CaPdPtGa2 in I-4m2 / r2SCAN-L / density of states within about 0.2 eV of the Fermi level 0.481 states/eV per atom
Fe2NiW in I4/mmm / r2SCAN / density of states within about 0.2 eV of the Fermi level 0.761 states/eV per atom / mean Fermi velocity 3.258 10⁵ m/s / spin polarisation near the Fermi level -45.34 % / largest spin moment on one atom 2.251 μB
NiTi2Zr in P4/mmm / PBEsol / density of states within about 0.2 eV of the Fermi level 0.914 states/eV per atom / mean Fermi velocity 2.845 10⁵ m/s / shear modulus (Hill average) 56.24 GPa / Young's modulus (Hill average) 147.5 GPa / elastic constant C11 216.8 GPa / elastic constant C12 84.26 GPa
TiP-type AsZr in P6_3/mmc, at 10 GPa / optPBE-vdW / density of states within about 0.2 eV of the Fermi level 0.300 states/eV per atom
MoRh2 in Immm / HSE06 / density of states within about 0.2 eV of the Fermi level 0.688 states/eV per atom / mean Fermi velocity 5.580 10⁵ m/s / shear modulus (Hill average) 138.9 GPa / Young's modulus (Hill average) 361.3 GPa / Poisson's ratio (Hill average) 0.300 / longitudinal speed of sound in a polycrystal 6.388 km/s
GaGd3O in Pm-3m, -2.4% uniaxial strain along [001] / HSE06 (remark: not the ground state) / density of states within about 0.2 eV of the Fermi level 0.440 states/eV per atom / spin polarisation near the Fermi level 36.60 % / largest spin moment on one atom 7.175 μB / energy relative to the unstrained cell 4.354 meV/atom / uniaxial stress, positive in tension -2.444 GPa
HfNbO6W in P312, on the lattice of WHfTiO6 / PBEsol / density of states within about 0.2 eV of the Fermi level 0.765 states/eV per atom
Ni2ZnZr in P4/mmm / LDA / density of states within about 0.2 eV of the Fermi level 0.721 states/eV per atom / mean Fermi velocity 3.527 10⁵ m/s
Zn4SSe2Te in R3m / LDA / density of states within about 0.2 eV of the Fermi level 0.202 states/eV per atom
GeSi6C in R3m, +0.8% uniaxial strain along [1-100] / AM05 / density of states within about 0.2 eV of the Fermi level 0.048 states/eV per atom
MoTa in C2/m / WC / density of states within about 0.2 eV of the Fermi level 0.652 states/eV per atom
Ta4W5 in C2/m / r2SCAN+D3(BJ)-ATM / density of states within about 0.2 eV of the Fermi level 0.565 states/eV per atom
As2EuMg2 in P-3m1, -1.5% biaxial strain in the (0001) plane, other dimensions held / PBEsol+SOC / density of states within about 0.2 eV of the Fermi level 0.987 states/eV per atom / largest spin moment on one atom 6.528 μB / largest orbital moment on one atom, in size 0.307 μB
CuIrNi in P3m1, on the lattice of CoNiCu / MVS / density of states within about 0.2 eV of the Fermi level 0.713 states/eV per atom / mean Fermi velocity 4.512 10⁵ m/s / spin polarisation near the Fermi level -49.90 % / largest spin moment on one atom 0.700 μB
ordered W0.375Mo0.625 in Fmmm / WC / density of states within about 0.2 eV of the Fermi level 0.580 states/eV per atom
Mo6GaSb in Pm-3 / HISS / density of states within about 0.2 eV of the Fermi level 0.404 states/eV per atom
AuCuGaLa in R3m / HSE06 / density of states within about 0.2 eV of the Fermi level 0.452 states/eV per atom / mean Fermi velocity 5.196 10⁵ m/s
CuY4Zn in P4/mmm, on the lattice of Y4AgZn / r2SCAN / density of states within about 0.2 eV of the Fermi level 1.127 states/eV per atom
CGeSi in P3m1, at 3 GPa / LDA / density of states within about 0.2 eV of the Fermi level 0.181 states/eV per atom
MoPt2-type Pt2V in Immm, -2.25% biaxial strain in the (010) plane, other dimensions held / WC / density of states within about 0.2 eV of the Fermi level 0.639 states/eV per atom / mean Fermi velocity 4.992 10⁵ m/s
Ga2ScZr3 in P-4m2 / HSE06 / density of states within about 0.2 eV of the Fermi level 0.550 states/eV per atom
As2GaIn2Sb in P-3m1, +3.38% shear strain between [0001] and [1-100] / r2SCAN / density of states within about 0.2 eV of the Fermi level 0.428 states/eV per atom / energy relative to the unstrained cell 3.210 meV/atom / shear stress 1.259 GPa
Ag2ZrP2 in P-3m1 / LDA / density of states within about 0.2 eV of the Fermi level 0.126 states/eV per atom
CuLaSc2 in P4mm, on the lattice of LaY2Cu / r2SCAN / density of states within about 0.2 eV of the Fermi level 1.711 states/eV per atom / mean Fermi velocity 1.686 10⁵ m/s
AlPd3 in Pm-3m / HISS / density of states within about 0.2 eV of the Fermi level 0.462 states/eV per atom / mean Fermi velocity 5.114 10⁵ m/s
TeTi2 in P6_3/mmc / PBEsol / density of states within about 0.2 eV of the Fermi level 0.645 states/eV per atom
ScCo2In in Fm-3m / HSE06 / density of states within about 0.2 eV of the Fermi level 0.143 states/eV per atom / shear modulus (Hill average) 105.5 GPa / Young's modulus (Hill average) 255.9 GPa / elastic constant C11 272.4 GPa / elastic constant C12 86.88 GPa / elastic constant C44 114.9 GPa
Ba3In2Zn in P4/mmm / HISS+SOC (remark: doubtful) / density of states within about 0.2 eV of the Fermi level 0.659 states/eV per atom
BNb2 in R3m / r2SCAN / density of states within about 0.2 eV of the Fermi level 0.689 states/eV per atom / Drude plasma energy (mean over directions) 3.952 eV / Drude plasma energy (in the basal plane) 4.678 eV / resistivity times mean free path, ρλ (mean over directions) 12.21 10⁻¹⁶ Ω m² / resistivity times mean free path, ρλ (in the basal plane) 9.046 10⁻¹⁶ Ω m²
Cu2MgTe4V in I-42m / r2SCAN / density of states within about 0.2 eV of the Fermi level 0.512 states/eV per atom / spin polarisation near the Fermi level 73.01 % / largest spin moment on one atom 1.783 μB
corundum-type O3V2 in R-3c, +2.4% uniaxial strain along [0001] / r2SCAN+rVV10 / density of states within about 0.2 eV of the Fermi level 0.498 states/eV per atom / spin polarisation near the Fermi level 100 % / largest spin moment on one atom 1.659 μB [experiment: unstrained O3V2 (R-3c): ordered moment = 1.2 μB (for V)]
Cu2LaNi in R3m / HSEsol / density of states within about 0.2 eV of the Fermi level 0.380 states/eV per atom / mean Fermi velocity 5.008 10⁵ m/s